Calculated properties

beta-silicon nitride, Ag on the Si site
functional: DD-RSH-CAM
minimum Ag–N interatomic distance in charge state -2: 2.03 angstrom
displacement of Ag from the lattice site in charge state -2: 0.07 angstrom
minimum Ag–N interatomic distance in charge state -3: 2.09 angstrom
displacement of Ag from the lattice site in charge state -3: 0.24 angstrom

monoclinic InAl<sub>7</sub>N<sub>8</sub> (indium aluminum nitride) (#8), Ag on the In site, chemically ordered alloy
functional: DFT-r2SCAN
minimum Ag–N interatomic distance in charge state -2: 2.20 angstrom
displacement of Ag from the lattice site in charge state -2: 0.14 angstrom